Simulation summary

crystal, system, theory, remark, result
monoclinic HfO2(-111) bearing 2.3 terminal OH and 2.3 bridging OH per nm² (hydroxylated), "reaction OH* + EtOH → OEt* + H2O (surface group's replacement), 1.31 nm² surface cell", r²SCAN+rVV10, the saddle covers only part of the step, TS bond length of the new H-O bond 0.97 Å; TS bond length of the new Hf-O bond 2.88 Å; TS bond length of the scissile O-H bond 2.11 Å; TS bond length of the scissile Hf-O bond 2.22 Å
"hydroxylated α-Al2O3(0001), with 15.3 bridging OH per nm²", "reaction O-Al(OMe)2* + H2O → O-Al(OH)(OMe)* + MeOH (co-reactant's ligand exchange; following O-H* + Al(OMe)3 → O-Al(OMe)2* + MeOH; the grafted Al is bonded to one O and two OH of the surface), 1.37 nm² cell", r²SCAN+rVV10, -, TS bond length of the new H-O bond 1.16 Å; TS bond length of the new Al-O bond 1.93 Å; TS bond length of the scissile O-H bond 1.28 Å; TS bond length of the scissile Al-O bond 2.01 Å; lower limit for the imaginary reaction-coordinate frequency of the activated complex 640 cm-1
α-cristobalite SiO2(101) with a single-silanol surface concentration of 4.9 × 10¹⁴ cm⁻², "reaction O-H* + Pd(acac)2 → O-Pd(acac)* + Hacac (first ligand exchange), 1.63 nm² surface cell", r²SCAN+rVV10, -, TS bond length of the new H-O bond 1.58 Å; TS bond length of the new Pd-O bond 2.37 Å; TS bond length of the scissile O-H bond 1.00 Å; interatomic Pd-O distance at the TS for the shorter of two bonds that break 2.01 Å; interatomic Pd-O distance at the TS for the longer of two bonds that break 2.47 Å